Calculated properties

ScPtGe2As5 (space group No. 12) / r2SCAN+rVV10 / volume per atom: 21.3 Å3/atom